Q: What does PBEsol+SOC give for tetragonal strontium cobalt copper oxide SrCo₂CuO₄ in #123 (remark: doubtful: the cell and its end members may not have kept one structure)?
A: The enthalpy of mixing ΔH_mix from the P4/mmm end members SrCu₃O₄ and SrCo₃O₄ is 24.06 meV atom⁻¹.